First-principles data

* ordered In0.25Al0.75As (P-4m2, no. 115), V_As (q = 0) defect (site 5 of 5), 32-atom simulation cell: HSE06 hybrid DFT theoretical max. energy gap near E_F 0.629 eV, theoretical occupied-unoccupied gap 0.000 eV